At the HSE06 with spin–orbit coupling level, mobile holes (h⁺) in orthorhombic PdS2 in Pbca, #61 shows a 600 K Seebeck coefficient when doped to 1e+18 carriers per cubic centimeter of 581 μV K⁻¹, a 600 K Seebeck coefficient when doped to 1e+19 carriers per cubic centimeter of 385 μV K⁻¹, a 600 K Seebeck coefficient when doped to 1e+20 carriers per cubic centimeter of 194 μV K⁻¹ and a 600 K Seebeck coefficient when doped to 1e+21 carriers per cubic centimeter of 53 μV K⁻¹.
According to HSE06 with spin–orbit coupling, orthorhombic SrCa3Sn2 in Pmc2_1, #26 has an intrinsic σ/τ along c at room temperature of 3.3e-05 ×10¹⁸ per Ω m s, an intrinsic σ/τ along c at 600 K of 0.025 ×10¹⁸ per Ω m s and an intrinsic σ/τ along c at 900 K of 0.30 ×10¹⁸ per Ω m s.